Computed values

r²SCAN gives Sr2Ir2Al3 [C2/m] an E_f of -0.69 eV per atom.